{"formula": "ordered Mg₀.₅Cd₀.₅O", "sg": "P4/mmm", "xc": "WC", "remark": "doubtful: it includes the strain energy of another functional's geometry", "E_mix (ref. CdO and MgO, both Fm3̄m) [meV/atom]": 125.5}
{"formula": "ordered Mg₀.₂₅Cd₀.₇₅O", "sg": "Pm3̄m", "xc": "PBE+D3(BJ)", "remark": "doubtful: the cell and its end members may not have kept one structure", "E_mix (ref. CdO and MgO, both Fm3̄m) [meV/atom]": 90.22}